Calculated properties

* m-hafnium oxide, vanadium replacing hafnium, charge +2, spin 1/2, about C1 symmetry, nucleus: Hf with 7 O at 2.01 to 2.29 Å, 2.14 Å from the atom with the most spin: PBEsol on HSE06 geometries (remark: a lower, rearranged state exists) atomic spin population (Voronoi partitioning) -0.008 electrons